Calculated properties

We ran r²SCAN on the (110) surface of Lu4Hf3O12 (space group P-1) (7.8 Å film) and found that its electron affinity is 1.98 eV.

We ran HSE12s on a neutral Ti antisite on the Zr site (Ti_Zr) (site 1 of 2) in ordered Zr1.5Ti1.5Au (space group Pmm2) (32-atom supercell) and found that its density of states within about 0.4 eV of the Fermi level is 0.709 states/eV per atom.

We ran r²SCAN on Pd-site Ag (Ag_Pd) in intermetallic Sc4Ru3Pd (space group P4/mmm) (1 of 4 replaced) and found that its substitution energy is 1.25 eV.

We ran r2SCAN+SOC on C-site Cl (Cl_C) (site 4 of 4) in ordered Ta1.75Nb0.25C (space group P3m1) (1 of 16 replaced) and found that its substitution energy is 4.86 eV.